We ran phonons alone in PBEsol, at 300 K on Zr2TaC3 (P-3m1) and found that its electron MFP at 300 K is 7.5 nm. When HfN3Zr2 (I4/mmm, #139) is calculated with phonons alone in PBEsol, at 300 K, the electron MFP at 300 K is 6.0 nm. When LiSb2Y (P4/nmm, #129) is calculated with phonons alone in PBEsol, at 300 K, the electron MFP at 300 K is 10.5 nm. When Ca2IZn2 (P6_3/mmc, #194) is calculated with phonons alone in PBEsol, at 300 K, the electron MFP at 300 K is 7.2 nm. We ran phonons alone in PBEsol, at 300 K on CaLa3Si4 (Amm2, #38) and found that its electron MFP at 300 K is 3.5 nm. When BRh3Th (Pm-3m, #221) is calculated with phonons alone in PBEsol, at 300 K, the electron MFP at 300 K is 67.8 nm. We ran phonons alone in PBEsol, at 300 K on rock-salt YAs (Fm-3m) and found that its electron MFP at 300 K is 28.0 nm. When HgPd5Se (P4/mmm, #123) is calculated with phonons alone in PBEsol, at 300 K, the electron MFP at 300 K is 16.3 nm.